Simulation summary

Compound & Case & Theory & Remark & Wavenumber of the stiffest harmonic H mode [1/cm] & net atomic charge of H from Bader analysis [e] \\
\hline
interstitial H in amorphous InGaZnO4 (cooling rate of 3 × 10¹² K/s) & charge -1, with H bonded to Zn at 1.61 Å, Zn at 1.92 Å, and 2.48 Å from the nearest O & r2SCAN & a learned potential made the glass; this method's wavenumbers just missed their lab check & 1645 & -0.45 \\